[HSE06+D3(BJ)] monoclinic TaW₃SSe₇ (space group Cm, monoclinic): formation energy = -0.74 eV/atom
[DFT (PBEsol)] orthorhombic Fe₂AgS₃ (space group Cmce, orthorhombic), Bi incorporated on the S sublattice (4-fold site), substituted fraction x = 1/12 (remark: doubtful: it relaxed to a cell whose proportions differ from the given one's by over 8%): substitution energy E_sub = 1.74 eV
[DFT (r2SCAN)] V5S8 (space group C2/m), Ta substituting for V (site 2 of 3), 1 in 10: lattice parameter a = 11.30 Å, unit-cell parameter b = 6.973 Å, cell length c = 8.073 Å, average distance from the dopant site to its 9 nearest neighbors = 2.687 Å
[DFT (r2SCAN)] tetragonal Hf₂ZrIr₉ (space group P4/mmm, tetragonal): lattice parameter a = 3.945 Å, cell length c = 11.85 Å